Computed values

Compound	Symmetry	Functional	Conduction-band effective mass [m_e]
ZnBeSe$_2$	#26	r²SCAN	0.24